Computed values

At the PET-OMat, anharmonic (SCPH), on a structure that the potential relaxed and DFT didn't level, Tl2Te3 in C2/c (temperature: 600) shows a static frequency of the softest supercell mode at 600 K from SCPH with an MLIP of 9 1/cm, a lowest static phonon frequency among unit-cell-doubling modes at 600 K from SCPH using a machine-learning interatomic potential of 11 1/cm, a static frequency of the lowest-lying zone-centre optic mode at 600 K by SCPH with a machine-learning interatomic potential of 17 1/cm, a static frequency of the lowest Γ-point optical phonon, if polar, at 600 K from SCPH with a machine-learned potential of 17 1/cm, a degree of anharmonicity σ at 600 K from SCPH with a machine-learning potential of 0.57 and a SCPH atomic volume at 600 K using a machine learning interatomic potential of 37.48 Å3/atom.